Simulation summary

Within DFT-r2SCAN, orthorhombic Sc₂AlSi₂ (Immm) is found to have a formation energy from the elements of -0.7 eV per atom.